Relaxed structures from a DFT study of interstitial Cu at the perfect screw dislocation in ZnSe (F-43m)

They can include metastable forms and reference structures, such as a clean host or a free molecule. Learned potentials proposed many of the starting structures, and made any amorphous part.

The defect in the dipole's cell (CuSe288Zn288, charge +1), relaxed in r2SCAN:
577
Lattice="21.2817 -19.6264 2.0022 20.5827 19.6264 -2.0039 0 0 16.0278" pbc="T T T"
Zn 30.06 10.239 -0.958
Se 13.792 9.338 -0.815
Zn 13.805 6.884 -0.696
Se 27.724 9.475 -0.742
Zn 16.107 10.158 -0.653
Se 16.105 12.607 -0.659
Se 20.758 9.399 -0.562
Zn 23.064 10.244 -0.587
Zn 25.375 13.528 -0.624
Se 18.458 6.095 -0.523
Se 25.414 6.199 -0.539
Zn 20.756 6.951 -0.488
Se 23.064 12.694 -0.543
Zn 18.41 13.448 -0.542
Zn 25.428 3.765 -0.371
Se 18.392 15.897 -0.409
Zn 20.688 16.747 -0.367
Se 23.129 2.928 -0.285
Zn 18.473 3.647 -0.344
Se 20.605 19.195 -0.102
Se 20.923 -0.438 0.055
Zn 16.337 0.348 0.057
Se 14.081 -0.513 0.158
Se 27.834 -0.385 0.15
Zn 21.019 -2.893 0.315
Se 5.661 2.92 0.31
Se 25.718 -3.659 0.415
Zn 35.918 3.583 0.434
Zn 14.103 -2.932 0.541
Zn 28.049 -2.862 0.549
Se 33.612 2.723 0.641
Zn 7.93 3.795 0.586
Se 7.964 6.224 0.716
Se 30.404 -6.944 0.808
Zn 11.803 -6.168 0.91
Se 11.8 -3.732 0.937
Zn 31.248 6.946 0.903
Se 32.736 -3.737 1.031
Se 10.297 9.389 0.957
Se 31.228 9.396 1.01
Zn 32.743 -6.176 1.058
Zn 10.312 6.933 1.059
Se 9.468 -6.935 1.161
Zn 12.629 10.168 1.161
Se 12.677 2.724 1.313
Se 14.968 6.049 1.341
Se 28.896 6.237 1.251
Zn 26.553 10.282 1.284
Zn 14.939 13.42 1.335
Zn 7.103 -2.853 1.429
Zn 35.046 -2.933 1.426
Zn 28.872 3.817 1.37
Se 17.275 9.347 1.366
Se 24.241 9.446 1.41
Zn 19.581 10.194 1.437
Se 26.555 12.731 1.356
Se 4.775 -3.642 1.538
Zn 14.975 3.585 1.523
Se 21.937 6.151 1.528
Zn 17.274 6.894 1.459
Zn 24.238 7.001 1.467
Se 19.581 12.646 1.46
Zn 21.886 13.489 1.473
Se 21.865 15.941 1.617
Se 19.667 2.836 1.696
Se 26.593 2.941 1.66
Zn 21.941 3.712 1.712
Se 35.013 -0.511 1.798
Se 6.891 -0.377 1.817
Zn 37.279 0.346 1.905
Zn 2.298 0.435 1.907
Se 24.356 -0.378 2.017
Zn 19.771 0.404 2.041
Zn 26.646 0.535 2.045
Se 17.511 -0.474 2.084
Zn 12.783 0.287 2.063
Zn 8.994 0.633 2.248
Se 20.02 -16.796 2.269
Zn 22.31 -15.938 2.259
Zn 24.466 -2.912 2.325
Zn 4.485 3.741 2.326
Se 22.287 -13.487 2.443
Se 22.187 -3.702 2.353
Zn 17.56 -2.919 2.367
Se 37.122 2.779 2.385
Zn 17.628 -12.739 2.508
Zn 24.587 -12.643 2.505
Zn 19.927 -9.447 2.533
Se 19.922 -6.99 2.512
Zn 22.222 -6.165 2.49
Se 15.274 -3.764 2.536
Se 15.318 -13.578 2.625
Se 17.622 -10.283 2.604
Se 24.589 -10.187 2.564
Se 26.912 -6.901 2.609
Zn 15.281 -6.207 2.636
Se 29.246 -3.643 2.606
Se 9.141 3.006 2.613
Zn 26.904 -9.367 2.687
Se 31.71 -0.468 2.74
Zn 32.476 3.638 2.737
Zn 12.977 -9.452 2.808
Zn 29.251 -6.111 2.777
Se 12.968 -7.006 2.883
Se 32.411 6.091 2.86
Zn 10.649 -2.851 2.969
Zn 31.599 -2.869 3.012
Se 33.903 -7.009 3.091
Se 11.478 6.085 3.109
Zn 30.059 10.238 3.05
Zn 8.302 -6.091 3.203
Se 10.78 -0.452 3.227
Zn 11.522 3.626 3.221
Se 13.791 9.338 3.193
Zn 13.805 6.884 3.311
Zn 27.72 7.033 3.279
Se 27.724 9.472 3.267
Se 16.105 12.608 3.349
Se 36.211 -3.764 3.436
Se 8.307 -3.63 3.374
Se 30.07 3.038 3.364
Se 20.757 9.398 3.445
Zn 16.107 10.158 3.354
Zn 23.064 10.243 3.42
Zn 25.375 13.528 3.383
Se 18.457 6.096 3.484
Se 25.414 6.194 3.472
Zn 20.756 6.951 3.522
Se 23.064 12.694 3.464
Zn 18.41 13.448 3.465
Zn 38.505 -2.918 3.606
Zn 3.585 -2.846 3.575
Se 16.187 2.78 3.581
Se 18.392 15.898 3.598
Zn 20.688 16.747 3.641
Zn 29.959 0.682 3.683
Se 23.139 2.894 3.733
Zn 18.471 3.648 3.668
Zn 25.422 3.762 3.655
Se 38.449 -0.473 3.884
Se 3.463 -0.395 3.878
Zn 33.731 0.289 3.892
Zn 40.724 0.39 3.93
Zn 5.719 0.498 3.87
Se 20.605 19.195 3.906
Cu 25.445 -1.214 4.011
Zn 23.182 0.476 4.035
Se 20.948 -0.437 4.068
Zn 16.337 0.348 4.065
Se 23.485 -16.751 4.242
Se 14.081 -0.513 4.165
Se 27.848 -0.394 4.185
Zn 18.834 -15.989 4.304
Zn 21.025 -2.885 4.347
Se 5.661 2.92 4.317
Se 18.738 -3.732 4.381
Zn 35.916 3.582 4.442
Se 18.807 -13.536 4.491
Se 25.762 -13.441 4.51
Zn 21.11 -12.692 4.457
Se 21.103 -10.237 4.534
Se 23.398 -6.94 4.518
Zn 18.752 -6.185 4.516
Se 25.732 -3.649 4.463
Zn 14.103 -2.932 4.548
Zn 16.455 -9.471 4.623
Zn 23.409 -9.407 4.561
Se 16.451 -7.02 4.63
Zn 25.72 -6.217 4.598
Zn 28.117 -2.908 4.594
Se 33.609 2.722 4.648
Zn 7.93 3.795 4.592
Zn 14.16 -12.739 4.662
Zn 28.066 -12.609 4.702
Se 28.074 -10.161 4.713
Se 7.964 6.224 4.723
Se 14.14 -10.286 4.784
Se 30.406 -6.945 4.818
Zn 30.412 -9.404 4.928
Zn 11.803 -6.169 4.917
Se 11.8 -3.732 4.944
Zn 31.247 6.943 4.914
Se 32.74 -3.738 5.042
Se 10.297 9.389 4.965
Se 31.227 9.394 5.017
Zn 32.747 -6.177 5.067
Zn 10.311 6.933 5.066
Se 9.468 -6.936 5.168
Zn 12.628 10.168 5.169
Se 12.676 2.724 5.32
Se 14.968 6.049 5.348
Se 28.896 6.231 5.263
Zn 26.552 10.281 5.291
Zn 14.939 13.421 5.342
Zn 7.103 -2.853 5.436
Zn 35.051 -2.932 5.432
Zn 28.868 3.81 5.409
Se 17.275 9.347 5.373
Se 24.24 9.444 5.417
Zn 19.58 10.194 5.444
Se 26.555 12.731 5.362
Se 4.774 -3.642 5.545
Zn 14.975 3.584 5.531
Se 21.937 6.145 5.535
Zn 17.273 6.894 5.467
Zn 24.237 7 5.477
Se 19.58 12.645 5.467
Zn 21.886 13.489 5.48
Se 21.864 15.941 5.624
Se 19.667 2.834 5.703
Se 26.596 2.921 5.67
Zn 21.945 3.704 5.717
Se 35.021 -0.511 5.803
Se 6.891 -0.378 5.824
Zn 37.285 0.347 5.91
Zn 2.298 0.435 5.914
Zn 19.775 0.4 6.044
Se 17.513 -0.475 6.09
Se 24.404 -0.388 6.126
Zn 12.783 0.287 6.071
Zn 26.697 0.529 6.178
Se 20.021 -16.796 6.276
Zn 22.31 -15.937 6.266
Zn 8.994 0.632 6.255
Zn 4.485 3.74 6.333
Se 22.287 -13.487 6.45
Se 22.212 -3.691 6.365
Zn 17.56 -2.92 6.375
Se 37.122 2.78 6.392
Zn 17.628 -12.739 6.515
Zn 24.587 -12.643 6.512
Zn 19.929 -9.444 6.543
Se 19.927 -6.986 6.52
Zn 22.227 -6.152 6.52
Se 15.274 -3.764 6.543
Zn 24.508 -2.887 6.473
Se 15.317 -13.578 6.632
Se 17.623 -10.282 6.611
Se 24.589 -10.187 6.571
Se 26.91 -6.901 6.634
Zn 15.281 -6.207 6.644
Se 29.267 -3.648 6.649
Se 9.141 3.006 6.62
Zn 26.903 -9.366 6.699
Se 31.72 -0.455 6.747
Zn 12.976 -9.453 6.816
Zn 29.253 -6.117 6.79
Zn 32.467 3.632 6.752
Se 12.967 -7.006 6.89
Se 32.411 6.087 6.868
Zn 10.649 -2.852 6.976
Zn 31.619 -2.85 7.027
Se 33.903 -7.01 7.1
Se 11.477 6.085 7.116
Zn 30.059 10.237 7.058
Zn 8.301 -6.092 7.21
Se 10.779 -0.453 7.234
Zn 11.521 3.626 7.228
Se 13.791 9.338 7.2
Zn 13.804 6.884 7.318
Zn 27.718 7.033 7.287
Se 27.723 9.471 7.274
Se 36.211 -3.763 7.445
Se 8.306 -3.63 7.381
Se 30.08 3.005 7.377
Zn 16.106 10.158 7.361
Zn 23.063 10.243 7.427
Se 16.105 12.608 7.356
Zn 25.374 13.527 7.39
Se 18.457 6.094 7.49
Se 25.413 6.189 7.477
Zn 20.755 6.948 7.527
Se 20.757 9.396 7.451
Se 23.063 12.693 7.47
Zn 18.409 13.449 7.472
Zn 38.504 -2.917 7.614
Zn 3.584 -2.846 7.582
Se 16.187 2.779 7.588
Se 18.392 15.898 7.605
Zn 20.687 16.747 7.648
Se 23.14 2.884 7.737
Zn 18.473 3.645 7.676
Zn 25.425 3.755 7.666
Zn 29.962 0.634 7.763
Se 38.448 -0.473 7.892
Se 3.462 -0.395 7.885
Zn 33.737 0.288 7.898
Zn 40.724 0.39 7.938
Zn 5.718 0.498 7.877
Se 20.605 19.195 7.913
Se 20.945 -0.44 8.071
Zn 16.338 0.347 8.071
Zn 23.177 0.478 8.15
Se 23.485 -16.751 8.249
Se 14.081 -0.513 8.171
Se 27.85 -0.381 8.193
Zn 18.834 -15.988 8.311
Se 5.66 2.92 8.324
Se 18.738 -3.732 8.387
Zn 21.027 -2.891 8.354
Zn 35.918 3.584 8.449
Se 18.808 -13.535 8.498
Se 25.762 -13.442 8.517
Zn 21.11 -12.691 8.464
Se 21.106 -10.236 8.542
Se 23.412 -6.94 8.528
Zn 18.752 -6.185 8.523
Se 25.723 -3.655 8.472
Zn 16.455 -9.472 8.63
Zn 23.412 -9.4 8.569
Se 16.451 -7.021 8.637
Zn 25.722 -6.12 8.618
Zn 14.102 -2.932 8.555
Zn 28.053 -2.862 8.583
Zn 7.93 3.795 8.599
Zn 14.159 -12.741 8.669
Zn 28.065 -12.61 8.709
Se 28.074 -10.163 8.722
Se 33.615 2.723 8.658
Se 7.964 6.223 8.73
Se 14.139 -10.287 8.791
Se 30.406 -6.947 8.83
Zn 30.412 -9.404 8.937
Zn 11.802 -6.169 8.924
Zn 31.246 6.942 8.919
Se 11.799 -3.732 8.951
Se 10.298 9.388 8.973
Se 31.227 9.394 9.024
Zn 32.745 -6.176 9.075
Se 32.742 -3.738 9.055
Zn 10.311 6.932 9.074
Se 9.467 -6.936 9.175
Zn 12.628 10.168 9.177
Se 12.675 2.724 9.327
Se 28.897 6.228 9.268
Zn 26.552 10.282 9.298
Zn 14.939 13.42 9.35
Zn 7.102 -2.854 9.443
Zn 35.05 -2.932 9.443
Zn 28.871 3.806 9.403
Se 14.967 6.049 9.354
Se 17.275 9.347 9.379
Se 24.24 9.444 9.423
Zn 19.58 10.195 9.449
Se 26.555 12.731 9.369
Zn 14.974 3.584 9.536
Se 21.937 6.145 9.539
Zn 17.273 6.894 9.472
Zn 24.237 6.999 9.481
Se 19.58 12.646 9.473
Zn 21.886 13.49 9.486
Se 4.774 -3.642 9.552
Se 21.864 15.942 9.631
Se 19.67 2.831 9.708
Se 26.598 2.923 9.677
Zn 21.951 3.704 9.723
Se 35.019 -0.511 9.813
Se 6.889 -0.378 9.831
Zn 37.283 0.347 9.919
Zn 2.298 0.435 9.921
Se 17.511 -0.475 10.096
Se 24.408 -0.4 10.103
Zn 12.781 0.287 10.076
Zn 19.776 0.394 10.052
Zn 26.664 0.51 10.134
Se 20.021 -16.795 10.282
Zn 22.31 -15.937 10.273
Zn 8.992 0.632 10.262
Zn 4.485 3.74 10.34
Se 22.213 -3.691 10.372
Zn 17.56 -2.92 10.38
Zn 24.509 -2.858 10.429
Se 37.123 2.78 10.399
Se 22.287 -13.488 10.457
Zn 17.628 -12.738 10.522
Zn 24.587 -12.642 10.52
Zn 19.929 -9.442 10.549
Se 19.928 -6.986 10.527
Zn 22.229 -6.149 10.519
Se 15.273 -3.765 10.549
Se 15.319 -13.577 10.639
Se 17.624 -10.282 10.618
Se 24.59 -10.189 10.578
Se 26.909 -6.906 10.636
Se 29.247 -3.637 10.633
Se 9.14 3.006 10.627
Zn 26.902 -9.362 10.706
Zn 15.281 -6.207 10.65
Zn 12.975 -9.454 10.823
Zn 29.24 -6.104 10.794
Se 31.709 -0.451 10.752
Zn 32.466 3.632 10.757
Se 12.967 -7.007 10.897
Se 32.411 6.088 10.874
Zn 10.648 -2.852 10.982
Zn 31.595 -2.849 11.026
Se 33.903 -7.01 11.108
Se 11.478 6.085 11.124
Zn 30.059 10.237 11.064
Zn 8.301 -6.092 11.217
Se 10.777 -0.453 11.24
Zn 11.521 3.625 11.235
Se 13.792 9.338 11.207
Zn 13.805 6.883 11.325
Zn 27.718 7.032 11.29
Se 27.723 9.471 11.28
Se 8.306 -3.631 11.387
Se 30.078 3.008 11.38
Zn 16.107 10.158 11.368
Zn 23.064 10.244 11.433
Se 16.105 12.607 11.363
Zn 25.375 13.528 11.396
Se 36.211 -3.764 11.454
Se 18.457 6.094 11.496
Se 25.413 6.192 11.483
Zn 20.754 6.952 11.528
Se 20.757 9.4 11.456
Se 23.064 12.694 11.477
Zn 18.41 13.448 11.479
Zn 38.504 -2.918 11.622
Zn 3.584 -2.846 11.589
Se 16.186 2.78 11.593
Se 18.392 15.897 11.613
Se 23.136 2.881 11.743
Zn 18.473 3.645 11.676
Zn 25.416 3.755 11.661
Zn 20.688 16.747 11.655
Zn 29.939 0.636 11.752
Se 38.448 -0.473 11.9
Se 3.462 -0.395 11.893
Zn 33.729 0.289 11.903
Zn 40.723 0.39 11.945
Zn 5.718 0.498 11.885
Se 20.604 19.195 11.92
Se 20.953 -0.432 12.078
Zn 16.333 0.348 12.073
Zn 23.222 0.444 12.059
Se 14.078 -0.514 12.176
Se 27.831 -0.379 12.18
Se 23.485 -16.751 12.255
Zn 18.835 -15.988 12.318
Zn 21.024 -2.881 12.348
Se 5.66 2.92 12.331
Se 18.737 -3.732 12.393
Se 18.808 -13.535 12.505
Se 25.762 -13.442 12.524
Zn 21.11 -12.69 12.471
Se 21.106 -10.235 12.548
Se 23.413 -6.94 12.53
Zn 18.752 -6.184 12.527
Se 25.711 -3.648 12.456
Zn 35.918 3.584 12.456
Zn 16.455 -9.471 12.636
Zn 23.412 -9.398 12.574
Se 16.451 -7.021 12.643
Zn 25.723 -6.112 12.612
Zn 14.101 -2.933 12.56
Zn 28.041 -2.858 12.573
Zn 7.93 3.795 12.607
Zn 14.159 -12.741 12.676
Zn 28.066 -12.61 12.716
Se 28.075 -10.164 12.727
Se 33.613 2.724 12.664
Se 7.964 6.223 12.737
Se 14.139 -10.287 12.798
Se 30.403 -6.942 12.832
Zn 30.41 -9.4 12.942
Zn 11.802 -6.169 12.93
Zn 31.247 6.943 12.924
Se 11.798 -3.733 12.958
Se 10.297 9.389 12.978
Se 31.228 9.395 13.031
Zn 32.741 -6.173 13.08
Se 32.735 -3.734 13.055
Zn 10.311 6.933 13.08
Se 9.467 -6.936 13.182
Zn 12.628 10.169 13.182
Se 12.677 2.724 13.334
Se 28.897 6.231 13.273
Zn 26.553 10.284 13.303
Zn 7.103 -2.853 13.449
Zn 35.045 -2.932 13.448
Zn 28.87 3.808 13.401
Se 14.968 6.049 13.362
Se 17.276 9.347 13.387
Se 24.241 9.448 13.429
Se 26.555 12.732 13.376
Zn 14.938 13.42 13.356
Zn 14.975 3.584 13.543
Se 21.935 6.158 13.543
Zn 17.275 6.893 13.479
Zn 24.238 7.003 13.484
Zn 19.581 10.194 13.457
Se 19.581 12.645 13.481
Zn 21.886 13.489 13.493
Se 4.775 -3.642 13.559
Se 21.865 15.941 13.638
Se 19.666 2.836 13.713
Se 26.596 2.926 13.678
Zn 21.942 3.72 13.706
Se 35.016 -0.511 13.817
Se 6.891 -0.377 13.838
Zn 37.281 0.346 13.925
Zn 2.297 0.435 13.929
Zn 19.761 0.397 14.039
Se 17.502 -0.476 14.1
Se 24.407 -0.402 14.09
Zn 12.783 0.287 14.084
Zn 26.663 0.513 14.123
Se 20.021 -16.796 14.29
Zn 22.31 -15.938 14.28
Zn 8.994 0.632 14.269
Zn 4.485 3.74 14.347
Se 22.209 -3.691 14.371
Zn 17.557 -2.921 14.383
Zn 24.505 -2.86 14.414
Se 37.123 2.779 14.406
Se 22.287 -13.488 14.463
Zn 17.628 -12.738 14.529
Zn 24.587 -12.643 14.526
Se 19.926 -6.986 14.532
Zn 22.228 -6.151 14.516
Se 15.318 -13.577 14.646
Se 17.623 -10.282 14.625
Se 24.59 -10.19 14.584
Zn 19.929 -9.443 14.554
Se 26.909 -6.906 14.635
Se 15.271 -3.765 14.556
Se 29.242 -3.636 14.631
Se 9.141 3.006 14.635
Zn 26.902 -9.363 14.708
Zn 15.28 -6.208 14.656
Zn 12.975 -9.454 14.829
Zn 29.239 -6.103 14.796
Se 31.71 -0.455 14.76
Zn 32.468 3.634 14.762
Se 12.966 -7.007 14.904
Se 32.411 6.089 14.881
Zn 10.649 -2.852 14.99
Zn 31.591 -2.854 15.029
Se 33.903 -7.009 15.112
Se 11.478 6.085 15.13
Zn 8.302 -6.091 15.224
Se 10.78 -0.452 15.248
Zn 11.522 3.626 15.242
Zn 27.719 7.038 15.294
Se 8.307 -3.63 15.394
Se 30.076 3.01 15.383
Se 36.209 -3.763 15.459
Zn 38.503 -2.918 15.628
Zn 3.585 -2.846 15.596
Se 16.188 2.78 15.602
Zn 29.942 0.64 15.75
Se 38.446 -0.473 15.907
Se 3.463 -0.395 15.899
Zn 33.731 0.287 15.907
Zn 5.719 0.498 15.891
Zn 23.12 0.514 15.905
Zn 40.722 0.39 15.952
Se 23.485 -16.751 16.263
Zn 18.834 -15.989 16.325
Se 18.732 -3.733 16.399
Se 18.808 -13.536 16.511
Se 25.762 -13.441 16.531
Zn 21.11 -12.692 16.477
Se 23.41 -6.943 16.533
Zn 18.75 -6.186 16.532
Se 21.105 -10.237 16.554
Zn 16.454 -9.472 16.643
Zn 23.411 -9.403 16.578
Se 16.45 -7.021 16.65
Zn 25.72 -6.126 16.608
Zn 14.159 -12.74 16.682
Zn 28.066 -12.61 16.723
Se 28.075 -10.162 16.733
Se 14.139 -10.287 16.805
Zn 30.411 -9.402 16.948
